DFT results

| Compound | Space group | Case | Functional | E_vac − EF [eV] |
|---|---|---|---|---|
| ThPS(101) surface | P4/nmm | top layer S, then P | DFT (r2SCAN) | 3.9 |
| Y2Ni3Si5 | Ibam | (110) surface, ending in Y over 2 Si | DFT (r2SCAN) | 3.4 |
| HoS(110) surface | Fm-3m | top layer a half-occupied layer of HoS, then HoS | DFT (r2SCAN) | 2.3 |
| MgZr2(0001) surface | R-3m | top layer Zr, then Zr | DFT (r2SCAN) | 4.2 |
| tetragonal GeP(101) surface | - | top layer P, then Ge | DFT (r2SCAN) | 4.6 |
| BaAg5(0001) surface | P6/mmm | top layer BaAg2, then 3 Ag | DFT (r2SCAN) | 2.9 |
| Li(O2)4(11-20) surface | R-3m | top layer LiO4, then 4 O | DFT (r2SCAN) | 4.7 |
| HoIn3(111) surface | Pm-3m | top layer HoIn3, then HoIn3 | DFT (r2SCAN) | 4.0 |
| Li2LaTa2O7(101) surface | I4/mmm | top layer Li, then O | DFT (r2SCAN) | 2.0 |
| Ti2Co6B | Fm-3m | (110) surface, ending in 2 Co over Ti2Co2B | DFT (r2SCAN) | 4.6 |
| Ni4Sn3Sb(001) surface | Pmm2 | top layer Sn, then 2 Ni | DFT (r2SCAN) | 4.4 |
| SmRhIn(0001) surface | P-62m | top layer Sm3Rh, then Rh2In3 | DFT (r2SCAN) | 3.1 |